Computed values

1. 4-atom iridium cluster adsorbed on the α-cristobalite SiO2(101) surface bearing 2.4 trimethylsiloxy and 2.4 OH groups per nm², energetically preferred 3D or upright adsorption geometry: r2SCAN+rVV10 (remark: may include a change of the surface itself; an atom lies within the surface) net Bader charge of the cluster 0.05 e, cluster-projected net spin moment, Hirshfeld scheme 0.0 μB